Simulation summary

DFT-LDA run on NbSe2 [P63/mmc], sheet, 4 layers (remark: doubtful) finished: electron work function = 5.8 eV
DFT (r2SCAN) run on (100) beta-cesium chromium trichloride surface, 6.2 Å film (remark: not the ground state) finished: surface energy γ = 0.1 J/m2
SevenNet-l3i5 (machine-learned potential) run on TaTiB4 [P6/mmm], neutral Ta vacancy, 24-atom cell, from the pure elements finished: E_form = 2.7 eV
DFT (PBE) run on Zn8Se2Te3S3 [Pm] finished: theoretical density = 4.970 g/cc, mean nearest-neighbour (NN) spacing = 2.454 Å, a-axis length = 7.079 Å, lattice constant b = 4.099 Å, c-axis lattice parameter = 13.57 Å, angle between the a and c axes of the conventional cell = 100.2 deg
MACE-MPA-0 (machine-learned potential) run on hexagonal barium titanium oxide [P63/mmc], v(O)× center (site 2 of 2), 30-atom cell, from the pure elements finished: E_form = 4.6 eV
DFT (PBE) run on Al2NiPt [Pmn21] finished: a-axis length = 4.142 Å, lattice constant b = 5.218 Å, c-axis lattice parameter = 5.205 Å, theoretical density = 9.084 g/cc, mean nearest-neighbour (NN) spacing = 2.510 Å, separation of the closest pair of atoms = 2.479 Å
DFT (PBEsol) run on dicesium trisulfide (Cs2S3) [Cmc21], (100) surface, 11.4 Å film finished: calculated energy band gap = 1.4 eV
DFT-LDA run on (10-10) wurtzite magnesium telluride surface, 8.0 Å film finished: ionization potential (IP) = 6.2 eV
r2SCAN+SOC run on Ta2AgLiTe6 [C2/m] (remark: doubtful: it includes the strain energy of another functional's geometry) finished: heat of formation = -0.4 eV per atom
SevenNet-l3i5 (machine-learned potential) run on stishovite (silicon dioxide), (110) surface, 5.9 Å film finished: surface energy γ = 0.9 J/m2; vs measured: SiO2 (amorphous): mean surface energy = 0.26 J/m² (296 K, total surface energy (enthalpy), heat of solution)
HSE06@PBE run on (010) Al2GaAs2P surface [Cm], 8.0 Å film finished: calculated E_g^dir = 2.138 eV
PBE+D3(BJ) run on (110) B3 aluminum arsenide surface, 4.0 Å film (remark: doubtful: it includes the strain energy of another functional's geometry) finished: surface energy γ = 0.8 J/m2